{"compound": "a regular Si-O bond near the interface of orthorhombic Hf0.5Zr0.5O2(100) on amorphous SiO2", "system": "0.6 Å into the amorphous SiO2 from interface 1, total charge 0, reaction: Si-O + H2 → Si-H + H-O", "method": "r²SCAN + harmonic transition-state theory", "remark": "one path at one site in one model; may include a change elsewhere in the stack; only H's modes are counted; no tunnelling; not checked against measurements", "KIE (kH/kD) of the forward reaction at 125 °C": 0.8, "KIE (kH/kD) of the forward reaction at 400 °C": 1.2, "reverse H/D kinetic isotope effect at 125 °C": 2.1, "reverse H/D kinetic isotope effect at 400 °C": 1.6}
{"compound": "4H-SiC", "system": "complex of a P atom occupying a Si lattice site and a vacant C site, lowest-energy configuration for each charge state", "method": "HSE06", "remark": "a charge isn't stable at this strain; not checked against measurements", "ΔE_form (+2% biaxial strain, (001) plane, q = 0) [meV]": 409}
{"compound": "monoclinic HfO₂", "space_group": "P2₁/c, no. 14", "system": "interstitial As, most stable configuration on the diffusion path", "method": "PBEsol", "remark": "not checked against measurements", "defect relaxation volume in charge state -1 at EF = E_VBM [Å³]": 12.5, "relaxation volume for q = -1, EF at the CBM [Å³]": 11.0}
{"compound": "Ga₂O₃ (amorphous)", "system": "O atom (bonded to 4 Ga; to 3 Ga without the defect; 3.76 Å from the defect) at interstitial H (charge -1; as a hydroxyl; nearest metals Ga at 2.2 Å, Ga at 2.7 Å, Ga at 3.0 Å, Ga at 3.2 Å and Ga at 3.3 Å)", "method": "HSE06 on r²SCAN geometries", "remark": "such values missed their lab check; a learned potential made the glass; metals trap two of the electrons, and in HSE06 such forms are almost never as stable as charge +1; includes a lasting rearrangement of the glass", "¹⁷O QCC (C_Q) [MHz]": -4.03}
{"compound": "Ti-doped monoclinic ZrO₂ (P21/c) with 12.5% of cation sites substituted", "system": "0 GPa, Zr₂₈Ti₄O₆₄ quasirandom supercell, single configuration", "method": "r²SCAN+rVV10", "mean static relative permittivity at constant strain": 22.4, "smallest principal static relative permittivity, strain-clamped": 17.2, "intermediate principal component of the static permittivity tensor (clamped)": 24.0, "highest principal static k value at fixed strain": 25.9}
{"compound": "(001)-stacked superlattice of SrO and BaO, both in the sodium chloride structure", "system": "alternating layers 2 and 2 cation planes thick, unstressed, P4/nmm structure, pseudocubic setting with a ≤ b", "method": "PBEsol on r²SCAN+rVV10 geometries", "remark": "not checked against measurements", "average a-axis dynamical effective charge of oxygen [e]": -2.63, "mean O BEC along b [e]": -2.63, "mean Born effective charge Z*cc of O [e]": -2.56}
{"compound": "structurally distorted (100)-oriented cubic TaN with a bare surface", "system": "Cl atom (bonded to Ta of the surface) of reacted SiH2Cl2 (split into ClH2Si (on Ta) and Cl (on Ta)), adsorbed at a surface density of 0.65 × 10¹⁴ per cm²", "method": "RPBE ΔSCF on r²SCAN+rVV10 geometries", "remark": "not checked against measurements; the thin slab distorts; the surface is metastable, as it has a lower form; the slab is probably too thin, so it may be 0.4 eV off; other products may be lower", "BE(Cl 2p3/2) + Φ(adsorbate-free surface) − BE(Cl 2p3/2, Cl bonded to Si in SiH₂Cl₂ gas) [eV]": -4.74}
{"compound": "amorphous In-Zn oxide (In:Zn = 1:3)", "system": "In atom (bonded to 6 O; 4.00 Å from the defect) at an O vacancy (charge 0; the missing O was bonded to 2 In and 2 Zn; nearest metals Zn at 1.6 Å, Zn at 1.8 Å, In at 1.9 Å, In at 2.8 Å and Zn at 2.9 Å)", "method": "LAK on r²SCAN geometries", "remark": "such values missed their lab check, which had only other elements; a learned potential made the glass", "¹¹⁵In C_Q [MHz]": 244}
{"compound": "amorphous InGaZnO4 (cooled at 270 K/ps)", "system": "O atom (bonded to 1 In, 2 Ga and 1 Zn at 1.94 to 2.26 Å), defect-free, quenched sample 4", "method": "r²SCAN with semicore states", "remark": "such values missed their lab check; a learned potential made the glass", "¹⁷O QCC (C_Q) [MHz]": -2.09}
{"compound": "Cu", "space_group": "Fm3̄m, no. 225", "system": "Au_Cu at the (111) intrinsic stacking fault", "method": "RPBE on r²SCAN geometries", "remark": "not checked against measurements", "E_seg at the site nearest the fault plane, negative for binding [eV]": -0.009}
{"compound": "zinc-blende GaP", "space_group": "F-43m", "system": "vacancy of Ga, in its lowest form at each charge", "method": "r2SCAN", "remark": "not checked against measurements", "(-1/-2) CTL above the VBM [eV]": 0.63, "pressure coefficient of the (-1/-2) transition level relative to the valence band maximum [meV/GPa]": -9, "d(EC − ET)/dp, -1/-2 level [meV/GPa]": -11}
{"compound": "W at the Σ5 (310)[001] symmetric tilt grain boundary in fcc Rh", "system": "substituting for Rh, 4.38 solute atoms per nm²", "method": "r2SCAN", "shortest W-Rh contact [Å]": 2.62, "Bader-analysis charge state of the tungsten solute (negative = electrons gained) [e]": 1.21, "change in grain boundary normal expansion with respect to the clean boundary [Å]": 0.04}